PBEsol gives a nanosheet of SnS2 an ionisation energy of 6.7 eV. PBE predicts that the (100) Ti2LaKO6 surface (I-42m) (11.1 Å thick layer) has an ionisation energy of 6.0 eV.